With LDA, we obtain for a slab cut parallel to the (111) plane of Li2Te (slab thickness of about 11 Å) an ionization energy of 4.88 eV.
Calculations on a (1 1 0)-oriented chalcopyrite AlAgS2 surface (film 6.0 angstroms in thickness) with PBEsol yield an ionization energy of 6.11 eV.
Calculations on the (11-20) surface of B2NP [R3m] (8.7 Å film) with LDA yield an ionization energy of 5.01 eV.
Calculations on a slab cut parallel to the (001) plane of ScN (~14 Å thick, outermost Sc replaced by In) with PBEsol yield an ionization energy of 4.15 eV.